Simulation summary

intermetallic VCo4Al3 [P4/mmm] / HISS (remark: doubtful: the cell isn't fully relaxed) / net magnetic moment μ 0.65 Bohr magnetons per atom
Mo3B4 (molybdenum boride) [Immm] / MACE-MPA-0 (machine-learned potential) / lowest ω_opt(Γ) (< 0 if imaginary) 138.6 cm^-1
NbVPt14 [P-1] / SevenNet-0 (machine-learned potential) / VRH shear modulus G 47.27 GPa / Hill Young's modulus EH 132.7 GPa / Poisson's ratio (Hill) 0.404 / longitudinal sound velocity vl (polycrystalline) 3.931 km s⁻¹ / polycrystalline shear wave velocity 1.576 km s⁻¹ / Debye temperature (elastic) 212.3 K
Ba3Au2Zn2P4 (barium gold zinc phosphide) [P-3m1], under an applied pressure of 4 GPa / DFT-LDA / density of electronic states g(E) within roughly 0.4 eV on either side of the Fermi level 0.161 states/eV per atom
intermetallic Ni2CuAl3 [P3m1], at the lattice parameters of Ni2AgAl3 / DFT (PBEsol) / density of electronic states g(E) within roughly 0.2 eV on either side of the Fermi level 0.480 states/eV per atom / VRH shear modulus G 41.05 GPa / Hill Young's modulus EH 107.5 GPa / elastic stiffness constant C11 139.3 GPa / elastic stiffness constant C12 79.40 GPa / elastic stiffness constant C13 50.35 GPa
Bi3SbS3 [P21/m] / PET-OMAD-S (machine-learned potential) / B0 31 GPa
Zr2WTi2C5 [R-3m] / DFT (PBEsol) / volume 11.0 A^3/atom
ordered K0.2Na0.8I [Immm] / LAK / harmonic mean of the directional hole effective masses 1.116 m0
Ba1 Hf1 O6 Sc1 Sr1 [F-43m] / HSE06 hybrid DFT (remark: without LO-TO splitting) / ω_max(Γ) 787 cm^-1
ordered LaNiSn0.5Si0.5As [P4mm] / PET-OMat-S (machine-learned potential) / volume 21.6 A^3/atom
LuAlH6 [R-3m] / HSE06+BSE / n at 589 nm including e–h interaction 2.844
wurtz-stannite Ag2HgGeS4 [Pmn2_1] / HSE06 hybrid DFT / volume 23.3 A^3/atom